Calculated properties

rhombohedral SbNi₂AlO₆ in R3 / GGA-PBE / average electron effective mass 0.36 m₀
tetragonal PbTi₂SnO₆ in P4/mmm / PET-OMat-S (machine-learned potential) (remark: without LO-TO splitting) / top zone-centre optical mode 674 cm-1